Computed values

When Ca2MgPd4Ga3 (P-4m2) is calculated with PET-OMat-S (machine-learned potential), the bulk elastic modulus is 72 GPa.
We ran DFT (LDA) on Sr₂Zr₂N₅ (P4/mmm, no. 123) and found that its bulk elastic modulus is 127 GPa.
When Mg₄La₂NdPd₄ (Immm, no. 71) is calculated with MACE-MPA-0 (machine-learned potential), the bulk elastic modulus is 59 GPa.
When Zr₂Ni₃ (Cmce, no. 64) is calculated with DFT-PBEsol, the bulk elastic modulus is 167 GPa.